{"formula": "rutile germanium dioxide", "case": "Hg substitutional on Ge, charge +1, spin 1/2, about D2h symmetry, nucleus: Ge with 6 O at 1.83 to 1.91 Å, 3.5 Å from the atom with the most spin, mean of 4 alike", "xc": "PBEsol on HSE06 geometries", "C_Q(⁷³Ge) [MHz]": 24.9, "atomic spin population (Voronoi partitioning) [electrons]": 0.002}
{"formula": "cubic yttrium oxide", "sg": "Ia-3, No. 206", "case": "Ge substitutional on Y neighboring a Ge substitutional on Y, charge -1, spin 1/2, on the Y site with 6 O at a mean 2.28 Å and the Y site with 6 O at a mean 2.28 Å, about C1 symmetry, nucleus: Ge with 3 O at 1.78 to 1.87 Å, part of the defect and with the most spin", "xc": "DFT-HSE06", "remark": "this charge is never the stable one", "C_Q(⁷³Ge) [MHz]": 31.3, "nuclear quadrupole coupling asymmetry η": 0.74, "atomic spin population (Voronoi partitioning) [electrons]": 0.502, "net s-electron spin within the atom's projector augmented-wave sphere [electrons]": 0.222, "p-orbital spin population in the atom's PAW sphere [electrons]": 0.159, "atomic d spin population ρ_d (PAW sphere) [electrons]": 0.003}